Calculated properties

r²SCAN+SOC run on SrMgAuAg (R3m), (11-20) surface, 9.4 Å film finished: WF = 3.5 eV
HSE06 run on Co1 Ir3 Si2 (Pmc2_1), (110) slab, 6.9 Å thin film (remark: doubtful) finished: WF = 5.0 eV
PBEsol run on Al1 Ru4 Ti5 (P4/mmm), (110) slab, 8.7 Å thin film finished: WF = 4.6 eV
r²SCAN+SOC run on K2NaCdF6 (I4/m), (100) surface, 12.0 Å film finished: WF = 8.0 eV
r2SCAN run on C40 vanadium disilicide (P6_222), (11-20) slab, 9.8 Å thin film finished: WF = 4.3 eV [experiment: VSi2 (P6222): work function 3.2 eV (298 K)]
LDA run on Ni2 Ti13 (P-1), (110) slab, 8.3 Å thin film finished: WF = 3.6 eV
PBEsol run on Co1 Ni2 Pd1 (P-6m2), (11-20) slab, 6.4 Å thin film finished: WF = 4.7 eV
HSE06 run on Fe4 Pd5 (I4/mmm), (100) slab, 8.0 Å thin film finished: WF = 4.3 eV
PBEsol+D3(BJ) run on Ca6 O1 Sn2 (Fm-3m), (111) slab, 5.6 Å thin film finished: WF = 3.3 eV
PBEsol run on C5 Nb2 Ta1 V2 (C2/m), (110) slab, 11.6 Å thin film finished: WF = 4.2 eV
r²SCAN+SOC run on As2 Pd1 Zr1 (P4/nmm), (101) slab, 14.2 Å thin film finished: WF = 4.9 eV
vdW-DF2 run on Ba1 Fe1 Mn1 P2, thin (100)-oriented layer, thickness: approx. 8 Å finished: WF = 3.5 eV
r2SCAN run on YRu2GeSi, (100) film, about 8 Å thick, with Co for the outermost Ru (remark: doubtful) finished: WF = 4.0 eV
LDA run on SiSn (I213), (001) surface, 10.7 Å film, hydrogen-capped finished: WF = 4.2 eV
r2SCAN run on Sc3SeS2 (Immm), (100) surface, 5.5 Å film finished: WF = 2.8 eV
HSE06 run on Ta4FeRh (P4/mcc), (101) surface, 7.8 Å film finished: WF = 4.3 eV
PBEsol run on Mo1 Pt5, thin (010)-oriented layer, ca. 12 Å thick, outermost platinum exchanged for nickel finished: WF = 4.6 eV
PBEsol run on Mg2 Rh1 Si1 (P6_3/mmc), (11-20) slab, 10.4 Å thin film finished: WF = 4.3 eV
PBEsol run on Au1 Cu1 Ni2 (I-4m2), (100) slab, 3.7 Å thin film finished: WF = 5.1 eV
LDA run on Ti2C (dititanium carbide) (Pnma), (100) slab, 14.9 Å thin film finished: WF = 2.7 eV
PBEsol run on Au1 Bi2 In6 (P2/m), (100) slab, 13.4 Å thin film finished: WF = 4.1 eV
HSE06 run on Pd1 V2 (P4/nmm), (100) slab, 4.4 Å thin film finished: WF = 4.0 eV
r2SCAN run on Ba2 Si1 Sn1 Zn2 (P-6m2), (11-20) slab, 6.7 Å thin film finished: WF = 3.3 eV
HSE06 run on B6 Nb2 Y1, thin (10-10)-oriented layer, ~14 Å thick ({11-20} of the parent hexagonal lattice) finished: WF = 5.2 eV
PBEsol run on Y2GeAs, (010) film, about 11 Å thick (on the ordered crystal's own axes), with Sc for the outermost Y finished: WF = 4.5 eV
r2SCAN run on Ca1 In2 Pd4, thin (100)-oriented layer, thickness t ≈ 12 Å (ordered-cell indices), Ba substitution at the outermost Ca sites finished: WF = 3.4 eV
rev-vdW-DF2 run on Al3 Ni1 Y1 (Pnma), (010) slab, 8.0 Å thin film finished: WF = 4.2 eV
LDA run on Pd2 Sc1 Y1 (P4/mmm), (110) slab, 4.7 Å thin film finished: WF = 3.4 eV
PBEsol run on Ru3 V1 (P6_3/mmc), (10-10) slab, 4.7 Å thin film finished: WF = 4.9 eV
r2SCAN run on Au1 Cr1 Te2 (R-3m), (10-10) slab, 10.3 Å thin film finished: WF = 5.0 eV
HISS run on Ag2 Ga1 S4 Sr1 (I-42m), (100) slab, 13.5 Å thin film finished: WF = 6.7 eV
HSEsol run on NbW4Mo5 (P4/mmm), (110) surface, 8.9 Å film finished: WF = 4.8 eV